compound	system	theory	remark	result
clean W(110) surface	reaction C6H5* + H2O → C6H6 + OH* at a full inhibitor layer of C6H6 (bound by C6H6 → C6H5* + ½ H2; 2.7 per nm²), 1.48 nm² cell	RPBE//r2SCAN+rVV10	r2SCAN+rVV10 missed its lab check on layers' densities and losses	transition-state energy (relative to the separated reactants) 0.60 eV; reaction energy (from the separated reactants to the adsorbed products) 0.06 eV; reaction energy (from the separated reactants to the separated products) -0.93 eV; desorption energy of the gaseous product -0.98 eV
hydroxylated (0001) face of hexagonal wurtzite ZnO with OH in bridging positions at 5.6 groups per nm²	reaction O-H* + Hf(NMe2)4 → O-Hf(NMe2)3* + HNMe2 (Hf(NMe2)4 = tetrakis(dimethylamido)hafnium) at a full inhibitor layer of (dimethylamino)trimethylsilane (bound by SiMe3(NMe2) + H* → SiC3H9* + C2H7N; 2.8 per nm²), less one molecule per cell,, 1.44 nm² cell	rev-vdW-DF2//r2SCAN+rVV10	not checked against measurements; other bonds change too; the polar slab has an unscreened field	transition-state energy (relative to the separated reactants) -0.74 eV; activation barrier (from the adsorbed state) 0.53 eV; shift of the transition-state energy by the inhibitor (inhibited less uninhibited surface, each at its best site) 1.76 eV; reaction energy (from the separated reactants to the adsorbed products) -1.10 eV; reaction energy (from the separated reactants to the separated products) -0.88 eV
clean Cu(111) surface	reaction [C9H16N2]* + Ru(tmm)(CO)3 → [C9H16N2]Ru(tmm)(CO)2* + CO (Ru(tmm)(CO)3 = tricarbonyl(trimethylenemethane)ruthenium) at a full inhibitor layer of 1,3-diisopropylimidazol-2-ylidene (bound by IiPr → IiPr*; 1.3 per nm²), 1.48 nm² cell	r2SCAN+rVV10	not checked against measurements; from a constrained structure, not a true saddle	transition-state energy (relative to the separated reactants) 3.48 eV; activation barrier (from the adsorbed state) 3.96 eV
amorphous HfO2 with 6.7 OH per nm²	reaction O-H* + HfCp(NMe2)3 → O-Hf(C5H5)(NMe2)2* + HNMe2 (HfCp(NMe2)3 = (cyclopentadienyl)tris(dimethylamido)hafnium) at a full inhibitor layer of trimethoxy(phenyl)silane (bound by SiPh(OMe)3 + H* → SiC8H11O2* + CH4O; 2.5 per nm²), less one molecule per cell,, 1.19 nm² cell	HSE06-D3(BJ)//r2SCAN+rVV10	not checked against measurements; a surface atom is drawn up, over an unknown barrier; an unconfirmed saddle; one patch of a glass that a learned potential made; the reference layer relaxed to a lower form; the top may be a constrained point on the way into the layer	transition-state energy (relative to the separated reactants) 0.37 eV; activation barrier (from the adsorbed state) 1.52 eV; shift of the transition-state energy by the inhibitor (inhibited less uninhibited surface, each at its best site) 2.12 eV
bare Ru(0001)	reaction [C6H17N2Si]* + Ru(acac)2(CO)2 → [C6H17N2Si]Ru(acac)2(CO)* + CO (Ru(acac)2(CO)2 = bis(acetylacetonato)dicarbonylruthenium) at a full inhibitor layer of bis(dimethylamino)dimethylsilane (bound by SiMe2(NMe2)2 → SiC6H17N2* + ½ H2; 1.9 per nm²), 1.57 nm² cell	r2SCAN+rVV10	not checked against measurements; from a constrained structure, not a true saddle	transition-state energy (relative to the separated reactants) 1.32 eV; activation barrier (from the adsorbed state) 2.09 eV
amorphous SiO2 film surface with an areal OH density of 4.1/nm²	reaction O-H* + Ru(tmm)(CO)3 → O-Ru(CO)3(tmm·H)* (Ru(tmm)(CO)3 = tricarbonyl(trimethylenemethane)ruthenium) at a full inhibitor layer of phenol (bound by phenol + OH* → C6H5O* + H2O; 4.1 per nm²), less one molecule per cell,, 1.45 nm² cell	rev-vdW-DF2//r2SCAN+rVV10	not checked against measurements; from a constrained structure, not a true saddle; one patch of a glass that a learned potential made; the slab has a lower form	transition-state energy (relative to the separated reactants) 1.48 eV; activation barrier (from the adsorbed state) 2.03 eV; shift of the transition-state energy by the inhibitor (inhibited less uninhibited surface, each at its best site) 1.24 eV
bare Mo(110)	reaction Mo(CO)6 → Mo(CO)6* (between the inhibitors) at a full inhibitor layer of iodoethane (bound by EtI → C2H5* + I*; 2.6 per nm²), 1.54 nm² cell	r2SCAN+rVV10	not checked against measurements; the inhibitors move aside, over an unknown barrier; the top is only an upper limit; the top may be a constrained point on the way into the layer	transition-state energy (relative to the separated reactants) -0.33 eV; activation barrier (from the adsorbed state) 0.23 eV
clean TiN(100)	reaction Mn(EtCp)2 → C14H17Mn* + H* (by C-H scission, on the surface's metal atoms; Mn(EtCp)2 = bis(ethylcyclopentadienyl)manganese), 1.16 nm² cell	rev-vdW-DF2//r2SCAN+rVV10	r2SCAN+rVV10 missed its lab check on barriers; crowded by its periodic images; the gas's spin state is unsure	transition-state energy (relative to the separated reactants) -2.02 eV
amorphous Al2O3 film surface with an areal OH density of 7.2/nm²	reaction MoCl5 → MoCl4* + Cl* at a full inhibitor layer of benzoic acid (bound by PhCOOH + OH* → C7H5O2* + H2O; 4.5 per nm²), less one molecule per cell,, 1.11 nm² cell	HSE06-D3(BJ)//r2SCAN+rVV10	not checked against measurements; from a constrained structure, not a true saddle; one patch of a glass that a learned potential made; the slab has a lower form	transition-state energy (relative to the separated reactants) 0.43 eV; activation barrier (from the adsorbed state) 1.32 eV; shift of the transition-state energy by the inhibitor (inhibited less uninhibited surface, each at its best site) 2.39 eV
bare Rh(111)	reaction Hf(NMe2)4 → C8H23HfN4* + H* (by C-H scission; Hf(NMe2)4 = tetrakis(dimethylamido)hafnium) at a full inhibitor layer of (dimethylamino)trimethylsilane (bound by SiMe3(NMe2) → SiC5H14N* + ½ H2; 2.0 per nm²), less one molecule per cell,, 0.99 nm² cell	r2SCAN+rVV10	not checked against measurements; r2SCAN+rVV10's magnetism here may be an artefact	transition-state energy (relative to the separated reactants) -0.81 eV; activation barrier (from the adsorbed state) 0.46 eV; shift of the transition-state energy by the inhibitor (inhibited less uninhibited surface, each at its best site) 2.83 eV; reaction energy (from the separated reactants to the adsorbed products) -1.57 eV